formula	space group	case	functional	theoretical E_gap [eV]
SrIr₂In₂ (100) surface	I4/mmm	6.7 Å thick film	PBEsol	0.00